Simulation summary

| formula | symmetry | theory | B0 [GPa] |
|---|---|---|---|
| Co-Au-Al compound CoAu2Al2 | No. 139 | EAM (force field) | 112 |
| V5W2 | R-3m | PET-MAD-S 1.6 (machine-learned potential) | 167 |
| Co-Pt-Al compound Co2PtAl3 | No. 123 | r²SCAN | 202 |
| half-Heusler MnPtSn | No. 216 | r²SCAN | 116 |